Computed values

compound, symmetry, case, theory, remark, result
"gas-phase electron–TeCl2 collision process yielding the TeCl⁺ fragment ion, a neutral Cl atom and 2 free electrons", -, -, B2GP-PLYP-D3(BJ)//ωB97X-D3(BJ), not checked against measurements, thermochemical onset at 0 K 11.28 eV
the reaction Ru(tmm)(CO)3* → Ru(tmm)(CO)2* + CO* on Ru(0001) precovered with 7.5 NH per nm², -, "1.59 nm² cell, tmm: trimethylenemethane", RPBE//rev-vdW-DF2, "the barrier may be too high, as the path starts above the reactants' lowest state; an earlier saddle may be higher; the clean surface's value is doubtful", ΔETS relative to the clean surface (gas-phase reference for both) 1.64 eV
reaction Ir(cyclo[CH2CHCHCHCHCH])(EtCp)* → Ir(EtCp)* + cyclo[CH2CHCHCHCHCH]* on Ir(111), -, -, r²SCAN+rVV10//rev-vdW-DF2, the same calculation in rev-vdW-DF2 missed its lab check, "forward barrier Ea,fwd, referenced to the adsorbed reactant 0.59 eV"
atomic Ti adsorbed on Si-terminated C49-TiSi2(021) (axes a < c < b), -, -, r²SCAN+rVV10//rev-vdW-DF2, the same calculation in rev-vdW-DF2 missed its lab check, "formation energy, Ti(s) reference -0.60 eV"
amorphous SiO2 with 4.1 OH/nm², -, "reaction O-H* + MoO2Br2 → O-MoO2Br* + HBr at a full inhibitor layer of bis(dimethylamino)dimethylsilane (bound by SiMe2(NMe2)2 + H* → SiC4H12N* + C2H7N; 2.1 per nm²), 1.45 nm² periodic slab model", r²SCAN+rVV10, not checked against measurements; an unconfirmed saddle; one patch of a glass that a learned potential made; the slab has a lower form, "saddle-point energy relative to the isolated reactants -0.06 eV; ETS − EIS, with the adsorbed state as initial state (IS) 0.79 eV; ΔETS, inhibited minus uninhibited surface, each at its best site -0.02 eV"
β-phase Si3N4 (0001) surface functionalized with fluorine at 6.0 atoms/nm² and NH at 6.0 groups/nm², -, "etch step (*N)2(*NH)SiF + CHF3(g) → (*N)2SiF2···*NH(CHF2) (CHF3 adding across the Si-N back bond (to *NH)), lateral cell size: 1.50 nm²", r²SCAN+rVV10, -, "change in outward dipole moment per cell from the initial surface to the transition state 0.09 e Å; shift in the cell's outward dipole moment in the adsorbed-product state, referenced to the surface before the step -0.24 e Å"
ZB Ga0.75Sc0.25N containing 8.33% yttrium (cation basis), -, "zero external stress, random alloy modelled by one Ga32Sc12Y4N48 SQS", HSE06 on r²SCAN+rVV10 geometries, not checked against measurements, energy relative to the wurtzite phase 74.7 meV per formula unit
bare TiN(100) slab, -, "bis(ethylcyclopentadienyl)ruthenium adsorbed on a full inhibitor layer of pyridine (bound by pyridine → C5H4N* + ½ H2; 4.5 per nm²), less one molecule per cell,, 1.78 nm² periodic slab model", transition-state theory on rev-vdW-DF2//r²SCAN+rVV10, not checked against measurements; its electronic state is in doubt; with estimated vibrations, log10(k_des/s⁻¹) for molecular desorption at 150 °C 12.7
I/CoSi(100) adlayer system with atomic I on the mixed Co/Si termination, -, periodic surface cell of 1.17 square nanometres, r²SCAN+rVV10//rev-vdW-DF2, not checked against measurements; the slab's lower magnetic state isn't used, "average formation energy per adsorbed species at 6.0 per square nanometre, relative to I2 in the gas phase -1.55 eV; average formation energy per adsorbed species at 6.8 per square nanometre, relative to I2 in the gas phase -1.40 eV; average formation energy per adsorbed species at 8.5 per square nanometre, relative to I2 in the gas phase -1.15 eV"
amorphous InGaZnO4 (cooled at 3 K/ps), -, "O atom (bonded to 1 In, 1 Ga and 2 Zn; 3.71 Å from the defect) at interstitial H (charge +1; as a hydroxyl; nearest metals Ga at 2.3 Å, Ga at 2.6 Å, In at 2.8 Å, In at 3.1 Å and In at 3.1 Å)", DFT-r2SCAN, such values missed their lab check; a learned potential made the glass, nuclear quadrupole coupling constant C_Q of ¹⁷O 4.86 MHz; asymmetry parameter η of the electric field gradient tensor 0.53
the reaction MoO2Cl2* → MoO2Cl* + Cl* on Mo(110), -, -, r²SCAN+rVV10//rev-vdW-DF2, this method puts whole depositions too far uphill, ΔE_rxn (species adsorbed separately) -0.42 eV
a-SiO2 with OH:Si = 1:6 (Si36O75H6 cell), -, "one NH3 molecule, passing through a ring of 10 Si and 10 O at one periodic cell's bottleneck, centred 2.37 Å from the nearest atom of the undisturbed structure, closest contact 1.88 Å between H of the gas and O of the glass", PBE0-D3(BJ) on r²SCAN+rVV10 geometries, not checked against measurements; the glass is a bond-switching model; a lower path may be missing, "permeation barrier (highest point on the lowest-barrier path through the glass, relative to the free gas) 0.26 eV; activation energy for diffusion, from the most stable site to the top of the easiest path through the glass 0.94 eV"
the reaction CH2C* → CH2* + C* on Al/Co-terminated CoAl(110), -, -, RPBE//rev-vdW-DF2, -, "forward barrier Ea,fwd, referenced to the adsorbed reactant 2.10 eV"
the gas-phase dissociation SeMe(NHMe) → Se(NHMe) + CH3, -, -, ωB97M-V//ωB97X-D3(BJ), not checked against measurements, BDE(0 K) 2.26 eV
m-phase ZrO2 (P21/c) with a titanium content of 3.12% of all cations, -, "zero external stress, random alloy modelled by one Zr31TiO64 SQS", HSE06 on r²SCAN+rVV10 geometries, not checked against measurements, calculated band gap (counting any defect levels) 4.7 eV
the aqueous cleavage of the Si-O bond of Si(OSiH3)2F-OSiH3 (a cluster model of SiO2) by H2O2 (keeping its O-O bond), -, "3 further explicit waters, etchant at 1 mol/L, associative path", LC-ωPBE-D3(BJ)/SMD//B3LYP-D4, this method missed its lab check, "Gibbs free energy of activation ΔG‡ at 25 °C for the greatest climb from the reactants or any previously reached minimum 86.6 kJ/mol; log10 k (Eyring, per bond, k in s⁻¹, 25 °C, 1 M etchant) -2.4"
tungsten disulfide, -, "knocked-on sulfur atom, 2H polytype, bonded to 3 W, 150-atom cell at 0 K, at r2SCAN+rVV10's lattice, kicked about 3° off the line of one of its bonds, towards that neighbour, 3° from pointing at a bonded neighbour, 47° from the c axis, on a line that passes 0.1 Å from the W atom 2.4 Å ahead, one trajectory after a recoil of 17.2 eV", r²SCAN molecular dynamics, -, instantaneous KE of the primary recoil (t = 445.18 fs) 0.16 eV; instantaneous KE of the primary recoil (t = 662.82 fs) 0.09 eV; instantaneous KE of the primary recoil (t = 991.93 fs) 0.01 eV
"gas-phase electron–C6HF5 collision process yielding the C6F5⁺ fragment ion, a neutral H atom and 2 free electrons", -, parent molecule: pentafluorobenzene, ωB97M-V//ωB97X-D3(BJ), a ground state's spin is unsure; spin-contaminated, thermochemical onset at 0 K 14.74 eV
dissociation of adsorbed MoOI4 into MoI4* and O* on Si-terminated t-MoSi2(112) (tetragonal), -, -, harmonic transition-state theory on rev-vdW-DF2, this method missed its lab check on barriers; the surface itself rearranges; an earlier saddle may be higher, log10 k_fwd (s⁻¹) at 200 °C 9.3; log10 k_fwd (s⁻¹) at 300 °C 9.8; log10 k_fwd (s⁻¹) at 400 °C 10.1
aqueous cleavage of the Ga-O bond of [Ga(OH)3-OSi(OH)3]⁻ (a cluster model of a silicate of Ga) by H2O2 (keeping its O-O bond), -, "microsolvated by 3 extra waters, 1 mol/L etchant, metal binds the entering ligand first", PBE0-D3(BJ)/SMD//B3LYP-D4, "this method missed its lab check; the change with temperature is unreliable; the metal has fewer neighbors than in many solids, so may react far more easily than its film; the metal may hold too few waters; ωB97M-V's barriers on metals are below measured ones; forms with a further bridge, which can be much lower, were left out", "log10 k (Eyring, per bond, k in s⁻¹, 80 °C, 1 M etchant) 2.4"
Sn_6 on clean Si(100)-p(2×2) with buckled dimers, -, "lowest-energy structure found, unreacted with the surface", HSE06+D3(BJ)//r²SCAN+rVV10, "the same calculation in r2SCAN+rVV10 missed its lab check; may include a change of the surface itself; a larger cell may hold a lower, longer shape; the program warned about an electronic state; the flat form isn't level", "average adatom–adatom binding energy per atom of the cluster, isolated-adatom reference (positive = attractive) 0.34 eV"
2H-MoS2, P63/mmc, B on Mo's site, r²SCAN+rVV10 with HSE06 band edges, this method missed its lab check on levels, ZPL of the conduction-band-to-defect transition (initial charge state 0) 1.05 eV; relaxation energy for electron capture in charge state 0 0.03 eV; emission linewidth at 300 K for electron capture by the 0 charge state 0.09 eV
reaction [VO2(C3H4O4)(H2O)3]⁺ ⇌ [VO(C3H2O4)(OH)(H2O)2] + H2O + H⁺ in aqueous solution, -, "ligand, in any protonation state: malonate", LC-ωPBE-D3(BJ)/SMD//B3LYP-D4 with no outer waters and a literature proton hydration energy, the same calculation in ωB97M-V/SMD missed its lab check; the method's mean absolute error on like measurements is 4.1 log units, pK_a at 25 °C -4.6
B-doped wurtzite AlN with B on 4.17% of cation sites, -, "ε = -2% (biaxial), (0001) film, Al46B2N48 SQS supercell, collective wurtzite-to-wurtzite inversion via the layered-hexagonal geometry", DFT (LDA), the same calculation in r2SCAN+rVV10 missed its lab check; real films switch at far lower fields, "theoretical intrinsic coercivity from the steepest slope of the polarization-reversal path, forward 46.0 MV/cm; Ec,int from the path's maximum slope, backward direction 46.0 MV/cm"